## AuCdLa (space group P-62m)
r²SCAN results
shear modulus: 24 GPa
Young's modulus: 64 GPa

## AlCuHg2S4 (space group I-4)
r²SCAN results
shear modulus: 24 GPa
Young's modulus: 64 GPa

## kosmochlor (CrNaO6Si2)
r²SCAN+U results
shear modulus: 80 GPa
Young's modulus: 200 GPa

## spinel HgIn2S4
r²SCAN results
shear modulus: 23 GPa
Young's modulus: 62 GPa

## Cu5LaSc4 (space group P4/mmm)
r²SCAN results
shear modulus: 39 GPa
Young's modulus: 101 GPa

## LiNaO4Zn3 (space group Cm)
r²SCAN results
shear modulus: 41 GPa
Young's modulus: 107 GPa

## Sc5O7 (space group C2/m)
r²SCAN results
shear modulus: 94 GPa
Young's modulus: 242 GPa

## Ag3CuS2 (space group I41/a)
r²SCAN results
shear modulus: 10 GPa
Young's modulus: 28 GPa

## F7O5V4 (space group P1)
r²SCAN+U results
shear modulus: 49 GPa
Young's modulus: 100 GPa

## zinc-blende BePo (space group F-43m)
r²SCAN results
shear modulus: 35 GPa
Young's modulus: 85 GPa

## Al3RuSi2Y3 (space group P-62m)
r²SCAN results
shear modulus: 74 GPa
Young's modulus: 178 GPa

## RaNb8O14 (space group Pbam)
r²SCAN results
shear modulus: 114 GPa
Young's modulus: 286 GPa

## Ge2Sb4Sr3 (space group P21/c)
r²SCAN+rVV10 results
shear modulus: 24 GPa
Young's modulus: 60 GPa

## KCu3Te3 (space group R-3)
r²SCAN results
shear modulus: 10 GPa
Young's modulus: 27 GPa

## KTbCdTe3 (space group Cmcm)
r²SCAN+rVV10 results
shear modulus: 11 GPa
Young's modulus: 29 GPa

## Y3AlO6 (space group Cmc21)
r²SCAN results
shear modulus: 71 GPa
Young's modulus: 184 GPa